DFT results

gaseous RhS, name: rhodium monosulfide; PBE0-D3(BJ)//ωB97X-D3(BJ) (remark: the doublet is spin-contaminated, so the true gap may differ much); electronic energy of the doublet relative to the quartet 0.23 eV
gaseous Os(OH)4⁻, quartet, anion of: tetrahydroxoosmium; PBE0-D3(BJ)//ωB97X-D3(BJ) (remark: the doublet is spin-contaminated, so the true gap may differ much); electronic energy of the doublet relative to the quartet 0.53 eV
gaseous MnI(CO)2⁻, quartet, anion of: dicarbonyliodomanganese; r2SCAN-D4//ωB97X-D3(BJ) (remark: the doublet is spin-contaminated, so the true gap may differ much); electronic energy of the doublet relative to the quartet 0.02 eV
gaseous WCl3, name: tungsten trichloride; r2SCAN-D4//ωB97X-D3(BJ) (remark: the doublet is spin-contaminated, so the true gap may differ much); electronic energy of the doublet relative to the quartet 0.42 eV
gaseous WF2(OH), name: difluoro(hydroxo)tungsten; r2SCAN-D4//ωB97X-D3(BJ) (remark: a ground state's spin is unsure); electronic energy of the doublet relative to the quartet 0.08 eV
gaseous ZrI, name: zirconium monoiodide; ωB97M-V//ωB97X-D3(BJ) (remark: the doublet is spin-contaminated, so the true gap may differ much; a ground state's spin is unsure); electronic energy of the doublet relative to the quartet 0.12 eV
gaseous NbOBr⁻, quartet, anion of: bromooxoniobium; PBE0-D3(BJ)//ωB97X-D3(BJ) (remark: the doublet is spin-contaminated, so the true gap may differ much); electronic energy of the doublet relative to the quartet 0.40 eV
gaseous CoCl(CO)3⁺, quartet, cation of: tricarbonylchlorocobalt; B2GP-PLYP-D3(BJ)//ωB97X-D3(BJ) (remark: a ground state's spin is unsure); electronic energy of the doublet relative to the quartet 0.02 eV
gaseous CoCp(N2)⁺, quartet, cation of: (cyclopentadienyl)(dinitrogen)cobalt; r2SCAN-D4//ωB97X-D3(BJ) (remark: the doublet is spin-contaminated, so the true gap may differ much); electronic energy of the doublet relative to the quartet 0.06 eV